Q: What does r2SCAN+D4 give for rhombohedral Ga1 S1 Si1 (space group R-3m, rhombohedral) (temperature: 300)?
A: The lattice contribution to the c-axis thermal conductivity at 300 K from Boltzmann transport theory at the r2SCAN level is 2.90 W/m·K.

Q: What does DFT-r2SCAN give for orthorhombic Be1 Mg1 O4 Si1 (space group Pnma, orthorhombic) (temperature: 300)?
A: The lattice contribution to the c-axis thermal conductivity at 300 K from Boltzmann transport theory at the r2SCAN level is 27.01 W/m·K.

Q: What does DFT-r2SCAN give for ScAlO3 (space group P63cm) (temperature: 300, grain: 20)?
A: The lattice contribution to the c-axis thermal conductivity at 300 K from Boltzmann transport theory at the r2SCAN level is 18.11 W/m·K.

Q: What does r2SCAN+rVV10 give for monoclinic S1 Te8 (space group C2, monoclinic) (temperature: 300)?
A: The lattice contribution to the c-axis thermal conductivity at 300 K from Boltzmann transport theory at the r2SCAN level is 1.19 W/m·K.

Q: What does r2SCAN+rVV10 give for zircon-type ScPO4 (temperature: 300)?
A: The lattice contribution to the c-axis thermal conductivity at 300 K from Boltzmann transport theory at the r2SCAN level is 23.95 W/m·K.

Task: estimate the DFT-r2SCAN result for orthorhombic CaSnO3 (calcium tin oxide) (space group Cmcm, orthorhombic) (temperature: 300).
Answer: lattice contribution to the c-axis thermal conductivity at 300 K from Boltzmann transport theory at the r2SCAN level 11.38 W/m·K and ratio of lattice thermal conductivity to coefficient of linear thermal expansion at 300 K (r2SCAN) 1.40 MW/m
As measured, CaSnO3 (Pnma) has a thermal conductivity of 0.0327 W/(cm K) (318.7 K, specimen density 5.08 g/cm3, 0.57% water absorption).

Q: What does DFT-r2SCAN give for trigonal Ag2InIrO4 (silver indium iridium oxide) (space group P-31m, trigonal) (temperature: 300, grain: 50)?
A: The lattice contribution to the c-axis thermal conductivity at 300 K from Boltzmann transport theory at the r2SCAN level is 14.83 W/m·K and the proportion of κ_lat remaining with grain-boundary scattering in 50 nm grains at 300 K (r²SCAN meta-GGA) is 41 %.

Q: What does DFT-r2SCAN give for rhombohedral Al2 F3 H3 (space group R32, rhombohedral) (temperature: 300)?
A: The lattice contribution to the c-axis thermal conductivity at 300 K from Boltzmann transport theory at the r2SCAN level is 23.62 W/m·K.

Q: What does DFT-r2SCAN give for tetragonal Zn2AlTaN4 (zinc aluminum tantalum nitride) (space group I-42m, tetragonal) (temperature: 300)?
A: The lattice contribution to the c-axis thermal conductivity at 300 K from Boltzmann transport theory at the r2SCAN level is 42.77 W/m·K.

Q: What does DFT-r2SCAN give for TaBP2O9 (space group P2/c) (temperature: 300)?
A: The lattice contribution to the c-axis thermal conductivity at 300 K from Boltzmann transport theory at the r2SCAN level is 10.90 W/m·K.

Task: estimate the r2SCAN+rVV10 result for orthorhombic CdP (cadmium phosphide) (space group Pbca, orthorhombic) (temperature: 300).
Answer: lattice contribution to the c-axis thermal conductivity at 300 K from Boltzmann transport theory at the r2SCAN level 2.55 W/m·K

Q: What does DFT-r2SCAN give for hexagonal Pb2Be4O7 (lead beryllium oxide) (space group P63mc, hexagonal) (temperature: 300)?
A: The lattice contribution to the c-axis thermal conductivity at 300 K from Boltzmann transport theory at the r2SCAN level is 1.95 W/m·K.

Task: estimate the DFT-r2SCAN result for tetragonal As2 Se1 Sn1 Zn2 (space group I-4m2, tetragonal) (temperature: 300).
Answer: lattice contribution to the c-axis thermal conductivity at 300 K from Boltzmann transport theory at the r2SCAN level 9.93 W/m·K

Q: What does r2SCAN+rVV10 give for tetragonal Cd2AuGaTe4 (cadmium gold gallium telluride) (space group I-42m, tetragonal) (temperature: 300)?
A: The lattice contribution to the c-axis thermal conductivity at 300 K from Boltzmann transport theory at the r2SCAN level is 0.57 W/m·K.

Task: estimate the r2SCAN+rVV10 result for tetragonal B1 Be2 Cu1 Se4 (space group I-42m, tetragonal) (temperature: 300).
Answer: lattice contribution to the c-axis thermal conductivity at 300 K from Boltzmann transport theory at the r2SCAN level 20.90 W/m·K

Task: estimate the DFT-r2SCAN result for tetragonal Br1 I1 Pd1 (space group I-4, tetragonal) (temperature: 300).
Answer: lattice contribution to the c-axis thermal conductivity at 300 K from Boltzmann transport theory at the r2SCAN level 1.38 W/m·K